DFT results

Task: estimate the mBEEF result for zinc-blende BeS (biaxial ε∥ = +1%, (110) plane).
Answer: cell volume per atom 15 A^3/atom

Q: What does GGA-PBEsol give for In2GaAl3As6 [No. 157] (remark: without LO-TO splitting)?
A: The highest phonon wavenumber at q = 0 (without LO–TO splitting) is 344 cm⁻¹.

Task: estimate the r2SCAN meta-GGA result for TiNbRu3Ga [No. 38] (+3% [001] uniaxial strain, lateral dimensions fixed).
Answer: average nearest-neighbor distance 2.657 Å, shortest Nb–X distance (X in the first shell) 2.662 Å and longest Nb–X distance (X = first-shell neighbor) 3.195 Å

Task: estimate the HSE06 hybrid DFT result for LiCu2VSe4 [P-42m].
Answer: lattice parameter along the a axis 5.627 Å, c-axis length 6.243 Å, density 4.207 g/cm³, average nearest-neighbor distance 2.363 Å and mean bond length at the Se site for 4-fold coordination 2.423 Å

Q: What does HSE06 hybrid DFT give for TiMo3CN3 [Pm-3m]?
A: The lowest optical phonon frequency at Γ (imaginary shown as negative) is -277.0 cm⁻¹.

Task: estimate the r2SCAN-L result for TiPd2Zn [No. 139].
Answer: E_form -0.6 eV/atom

Task: estimate the Stillinger-Weber (force field) result for Cd6S5Se [No. 21] (remark: without LO-TO splitting).
Answer: highest phonon wavenumber at q = 0 (without LO–TO splitting) 378 cm⁻¹

Q: What does HISS+SOC give for InAlPAs [No. 8]?
A: The calculated energy gap is 2.2 eV.

Q: What does PET-OMAD-S (machine-learned potential) give for RuCo2Al3 [No. 123]?
A: The bulk modulus is 187 GPa.

Task: estimate the rev-vdW-DF2 result for LuY4 [No. 87] (in the LaY4 lattice).
Answer: N(E) within ~0.2 eV of EF 1.657 states/eV per atom

Q: What does HSE06+D3(BJ) give for ordered NbS0.75Se1.25 [No. 156] (+2.4% [1-100] uniaxial strain, lateral dimensions fixed)?
A: The calculated energy gap is 0.0 eV.

Q: What does r2SCAN meta-GGA give for AlSiCN [P3m1] (-1.6% uniaxial strain along [11-20])?
A: The average transverse strain is 0.287 %.

Task: estimate the r2SCAN+SOC result for Fr2Tl2I3Br [No. 6].
Answer: calculated energy gap 3.0 eV

Q: What does PET-OMat-S (machine-learned potential) give for LaYCd2 [Fm-3m] (remark: without LO-TO splitting)?
A: The highest phonon wavenumber at q = 0 (without LO–TO splitting) is 113 cm⁻¹.

Q: What does HISS+SOC give for Zr4CN3 [No. 6] (in the Nb4CN3 lattice)?
A: The calculated energy gap is 0.0 eV.

Task: estimate the GGA-PBEsol result for Mg2AgAlSe4 [No. 121].
Answer: low-frequency dielectric constant 8

Q: What does HSE06 hybrid DFT give for Mg2LaZn2 [I4/mmm] (-3% biaxial strain in the (110) plane, other dimensions held)?
A: The calculated energy gap is 0.0 eV.

Task: estimate the HSE06 hybrid DFT result for ZrInZn2 [I-4m2].
Answer: bulk modulus 87 GPa

Q: What does GGA-PBEsol give for delta′-Ti2N (biaxial ε∥ = -1%, (100) plane) (remark: without LO-TO splitting)?
A: The highest phonon wavenumber at q = 0 (without LO–TO splitting) is 667 cm⁻¹.

Q: What does GGA-PBEsol give for VPd2Au [No. 69]?
A: The bulk modulus is 198 GPa.

Q: What does r2SCAN meta-GGA give for WRu3 [No. 221]?
A: The lowest optical phonon frequency at Γ (imaginary shown as negative) is 113.7 cm⁻¹, the EPC constant λ is 0.682 and the electron mean free path at 300 K is 6.793 nm.

Task: estimate the r2SCAN meta-GGA result for FeSnF6 [No. 148].
Answer: E_form -2.6 eV/atom

Task: estimate the HSE06 hybrid DFT result for Ba3Ca2SnS6 [No. 5] (in the Ba3Pb2SnS6 lattice).
Answer: calculated energy gap 2.8 eV

Q: What does DFT-LDA give for HfPdAgGa [No. 216] (in the HfPdCuGa lattice)?
A: The N(E) within ~0.2 eV of EF is 0.339 states/eV per atom and the average Fermi velocity is 5.630 10⁵ m/s.

Q: What does r2SCAN meta-GGA give for BaCa2Mg6Sb6 [No. 162]?
A: The cell volume per atom is 30 A^3/atom.

Task: estimate the r2SCAN meta-GGA result for Lu4PAsBiSb [No. 10] (in the Sc4PAsBiSb lattice) (remark: without LO-TO splitting).
Answer: highest phonon wavenumber at q = 0 (without LO–TO splitting) 307 cm⁻¹

Task: estimate the r2SCAN meta-GGA result for Mg2LaAg2 [No. 139].
Answer: ab-plane electron-phonon resistivity at 300 K 17.58 uOhm cm, phonon-limited electrical resistivity ρc at 300 K 21.68 uOhm cm, EPC constant λ 0.446 and electron mean free path at 300 K 6.361 nm

Task: estimate the PET-MAD-S 1.6 (machine-learned potential) result for Cu4Zn2Sn2Se7S [No. 1] (remark: without LO-TO splitting).
Answer: highest phonon wavenumber at q = 0 (without LO–TO splitting) 291 cm⁻¹

Task: estimate the PET-OMat-S (machine-learned potential) result for MoV2TaC4 [No. 160].
Answer: modulus of rigidity (Hill average) 174.1 GPa, Hill-averaged Young's modulus 433.7 GPa, c11 508.4 GPa, c12 156.4 GPa, c13 185.6 GPa and c33 487.5 GPa

Task: estimate the HSE06 hybrid DFT result for Pd3Si2 [No. 164] (remark: doubtful: it includes the strain energy of another functional's geometry).
Answer: E_form -0.6 eV/atom

Task: estimate the GGA-PBEsol result for Cd2HgZnSe4 [No. 8] (+1.6% (001) biaxial strain, out-of-plane dimension fixed) (remark: without LO-TO splitting).
Answer: highest phonon wavenumber at q = 0 (without LO–TO splitting) 194 cm⁻¹

Q: What does GGA-PBEsol give for AlGa3Se6 [Cm]?
A: The longitudinal wave speed cL in a polycrystal is 3.232 km s⁻¹, the shear sound speed (polycrystalline) is 1.849 km s⁻¹ and the Debye temperature derived from elastic moduli is 202.7 K.